DFT results

| crystal | symmetry | theory | lowest zone-centre optic mode frequency (negative when imaginary) [cm⁻¹] |
|---|---|---|---|
| monoclinic Sn2Au5Sb2 | C2/m, no. 12 | r²SCAN | 18.75 |
| tetragonal Al4NiCoRu2 | I4/mmm, no. 139 | PBEsol | 146.2 |
| Pb4SSeTe2 | C2/m | PET-MAD-S 1.6 (machine-learned potential) | 32.80 |
| hexagonal PdPt2La3Mg3 | P-62m, no. 189 | PET-MAD-S 1.6 (machine-learned potential) | 64.52 |
| orthorhombic Al3Cu2CoZrSc2 | Amm2, no. 38 | PBEsol | 129.2 |
| hexagonal In2PdIrMg4 | P-6m2, no. 187 | MACE-MPA-0 (machine-learned potential) | 51.96 |
| tetragonal InAg2Zr | P4mm, no. 99 | PBEsol | 95.71 |
| tetragonal MoNb5 | P4/mmm, no. 123 | PBEsol | 57.09 |
| tetragonal PtCo2W | I-4m2, no. 119 | EAM (force field) | 128.3 |
| orthorhombic ZnCuPd3 | Cmcm, no. 63 | PET-OMat-S (machine-learned potential) | 85.26 |
| Ba3SiCl2 | Immm | PBEsol | 61.01 |
| rhombohedral Sc3La2 | R-3m, no. 166 | PBEsol | 40.95 |
| orthorhombic PbTlBr3 | Cmcm, no. 63 | PBEsol | 13.76 |
| tetragonal NiCoFe3 | P4mm, no. 99 | PBEsol | 60.01 |
| orthorhombic PtRh5Cr6 | Immm, no. 71 | PET-OMat-S (machine-learned potential) | 94.69 |
| rhombohedral Bi8Pd3Pt | R-3, no. 148 | PBEsol | 32.88 |
| Y2FeC2 | C2/m | MACE-MPA-0 (machine-learned potential) | 120.0 |
| hexagonal RhTiGe | P63/mmc, no. 194 | PET-OMAD-S (machine-learned potential) | 87.53 |
| Ca2Pt2Pd2P3 | I-4m2 | PET-MAD-S 1.6 (machine-learned potential) | 59.53 |
| tetragonal Au5Pt4 | I4/mmm, no. 139 | EAM (force field) | 60.21 |
| tetragonal Zn5Pd4Rh | P4/mmm, no. 123 | PBEsol | 64.25 |
| monoclinic Sn2PbCs2Te4 | C2/m, no. 12 | PET-MAD-S 1.6 (machine-learned potential) | 31.39 |
| orthorhombic Ga8Cu3Pd2 | Cmmm, no. 65 | PBEsol | 53.89 |
| tetragonal Sn2Al2Ba | P4/nmm, no. 129 | PET-OMAD-S (machine-learned potential) | 51.15 |